Computed values

| compound | space group | case | functional | net spin on the atom (in its Voronoi cell) [electrons] | net s spin on the atom (in its PAW sphere) [electrons] | net p spin on the atom (in its PAW sphere) [electrons] | net d spin on the atom (in its PAW sphere) [electrons] |
|---|---|---|---|---|---|---|---|
| diamond cubic silicon | Fd-3m, #227 | pair made of carbon in an interstitial position and a substitutional gold impurity (C(i)–Au(Si)), charge -2, spin 1/2, about Cs symmetry, nucleus: Si with 1 C at 1.81 Å and 3 Si at 2.34 to 2.42 Å, 1.81 Å from the atom with the most spin | HSE06 | 0.008 | -0.003 | -0.011 | 0.011 |